Simulation summary

| formula | symmetry | system | method | γ_surf [J/m2] |
|---|---|---|---|---|
| NaLiPtGa | F-43m | (331) surface | r²SCAN+rVV10 | 0.6 |